Computed values

Compound, Symmetry, Case, Theory, Result
Rb₅Cl₄I (100), #139, 9.6 Å film, DFT (r2SCAN), E_vac − E_CBM 1.11 eV
CsZnBr3, C2/m, "(001) surface, 17.4 Å film", hybrid DFT (HSE06), ionization potential (IP) 7.20 eV
Ca₄Sn₂N, -, "slab model of the (001) surface, about 7 Å thick (on the ordered crystal's own axes), with Cd for the outermost Ca", hybrid DFT (HSE06), density of electronic states g(E) within roughly 0.2 eV on either side of the Fermi level 0.293 states/eV per atom
Ba₂Sr₈Mg, #12, -, DFT (r2SCAN), a 19.91 angstrom; cell length b 6.578 angstrom; c-axis lattice parameter 10.16 angstrom; calculated density 2.790 g/cm^3; mean nearest-neighbour distance 3.931 angstrom; interaxial angle β in the conventional cell 116.5 deg
PtTe₂, #164, "Sn at the Te position (Sn_Te), 2.78% Sn", DFT (r2SCAN), a 4.052 angstrom; c-axis lattice parameter 5.458 angstrom; average distance from the dopant site to its 3 nearest neighbors 2.732 angstrom; change in average atomic volume -0.706 %
HfZr2TiN4, P4mm, "(110) surface, 4.5 Å film", optB88-vdW, workfunction 2.98 eV
Sn₂PtS₆, #12, -, rVV10, mean atomic volume 22.1 Å³/atom
VNi₂Si₃, #115, "Nb at the vanadium position (Nb_V), 1 in 4", DFT (r2SCAN), density of electronic states g(E) within roughly 0.4 eV on either side of the Fermi level 0.551 states/eV per atom